DFT results

bare W(110) surface relative to amorphous HfO₂ with 6.7 OH nm⁻², initial uptake of tetrakis(dimethylamido)hafnium after the inhibitor trimethylamine (100 Pa; a full layer wherever it stays), precursor gas at 10 Pa
functional: transition-state theory on r2SCAN+rVV10 (no better than guessing on published processes)
remark: this method missed its lab check on sticking probabilities; first steps on ideal surfaces, not a film's selectivity; one patch of a glass that a learned potential made; this approach missed its lab check on selectivity; uptake on W(110) may be too high
log10 of the relative uptake rate on W(110) versus HfO₂ at 150 °C: -12.3
log10 of the relative uptake rate on W(110) versus HfO₂ at 250 °C: -12.0
log10 of the relative uptake rate on W(110) versus HfO₂ at 350 °C: -11.8